First-principles data

Compound	Space group	System	Theory	Remark	Result
AgSeY$_2$	Cmcm, #63	(110) surface, 7.8 Å thick	HSEsol	-	N(E) within ~0.2 eV of E$_F$ 0.605 states/eV per atom
Pt$_3$S$_2$Se$_6$V	Pm, #6	sheet, 2-layer	rVV10	-	N(E) within ~0.2 eV of E$_F$ 0.265 states/eV per atom; electron spin polarization in an energy window around E$_F$ 63.66 %; highest spin magnetic moment among all atomic sites 1.099 μB
Pt$_3$Yb	Pm$\bar{3}$m, #221	(111) surface, 7.0 Å thick	HSE06	doubtful	N(E) within ~0.2 eV of E$_F$ 0.885 states/eV per atom
Ag$_4$As$_2$Ba	P4$_2$/mnm, #136	(001) surface, 6.4 Å thick	vdW-DF2	-	N(E) within ~0.2 eV of E$_F$ 0.317 states/eV per atom